Within r2SCAN, a complex of a C atom occupying an Al lattice site and an O interstitial in alpha-alumina (R-3c) (charge state -1) (remark: such values missed their lab check) is found to have an initial-state O 1s core-level binding energy shift relative to the pristine crystal for an atom 0.6 Å from the defect center of -0.24 eV, an initial-state O 1s core-level binding energy shift relative to the pristine crystal for an atom 1.7 Å from the defect center of 1.46 eV, an initial-state O 1s core-level binding energy shift relative to the pristine crystal for an atom 1.8 Å from the defect center of 1.86 eV, an initial-state O 1s core-level binding energy shift relative to the pristine crystal for an atom 2.3 Å from the defect center of -2.27 eV, an initial-state O 1s ΔBE referenced to the defect-free host (1 atom, distance to defect center 2.5 Å, algebraic minimum over 2 nonequivalent sites at that distance) of -2.30 eV and an initial-state O 1s core-level shift (CLS, binding-energy scale) from pristine bulk for one atom in the shell 2.5 Å from the defect center, higher in value of the shell's 2 site classes of -1.12 eV.